Simulation summary

Calculations on orthorhombic V$_{2}$AlZn$_{5}$ [C222] with r2SCAN (remark: doubtful: the cell and its end members may not have kept one structure) yield an enthalpy of mixing ΔH$_{mix}$ from the I4/mmm end members VAl$_{3}$ and VZn$_{3}$ of 9.659 meV/atom.